DFT results

Formula & Symmetry & Method & Energy separation between the two highest valence bands [eV] \\
\hline
La7Y5Nb4O28 & Pm & r2SCAN meta-GGA & 0.10 \\
SrB4S7 & Pmn21 & r2SCAN meta-GGA & 0.00 \\
Cs2ZrCl8 & C2/m & r²SCAN+rVV10 & 0.02 \\
KNaHfS3 & C2/m & r2SCAN meta-GGA & 0.00 \\
Ba3TiO5 & I4/mcm & r2SCAN meta-GGA & 0.00 \\
C14H20O2 & P-1 & r²SCAN+rVV10 & 0.06 \\
NaClO2 & C2/c & r2SCAN meta-GGA & 0.19 \\
BaZr(IO3)6 & P-1 & r2SCAN meta-GGA & 0.00 \\
Rb2TlRhCl6 & Fm-3m & r²SCAN+rVV10 & 0.00 \\
Y2OTe2 & C2/m & r²SCAN+rVV10 & 0.01 \\
Pb2TmSbO6 & R-3 & r2SCAN meta-GGA & 0.20 \\
ZnInAlTe2Se2 & C2 & r²SCAN+rVV10 & 0.34 \\
Rb2SnH4 & P21/m & r2SCAN meta-GGA & 0.00 \\
CsBe2AcF8 & R-3 & r2SCAN meta-GGA & 0.00 \\
ZnGaON & Pca21 & r2SCAN meta-GGA & 0.00 \\
Na2Zn3(SeO3)4 & C2/c & r2SCAN meta-GGA & 0.00 \\
hexagonal CaAl2O4 & - & r2SCAN meta-GGA & 0.03 \\
IrPSe & Pca21 & r2SCAN meta-GGA & 0.00 \\
C7H9N & Fdd2 & r²SCAN+rVV10 & 0.00 \\
Ca2AuBi & Fm-3m & r²SCAN+rVV10 & 1.35 \\
Li2PbCdF8 & Cmmm & r2SCAN meta-GGA & 0.37 \\
CsPbVO4 & P21/m & r2SCAN meta-GGA & 0.00 \\
Ti(TeO3)2 & P21/c & r2SCAN meta-GGA & 0.00 \\
Rb2ScSi4O10F & I4/m & r2SCAN meta-GGA & 0.00 \\
Na2CaZrSe4 & P2/m & r²SCAN+rVV10 & 0.12 \\
SnGe4O9 & C2 & r2SCAN meta-GGA & 0.73 \\
KUTaO6 & Imma & r2SCAN meta-GGA & 0.00 \\
CsAu2As & Cmcm & r²SCAN+rVV10 & 0.00 \\
C30H30Er2N2O16 & P-1 & r²SCAN+rVV10 & 0.01 \\
Rb4Ca3Cl10 & I4/mmm & r²SCAN+rVV10 & 0.00 \\
Rb6AuBr2Cl3 & C2/m & r²SCAN+rVV10 & 0.89 \\
Rb3In(OH)6 & R-3c & r2SCAN meta-GGA & 0.00 \\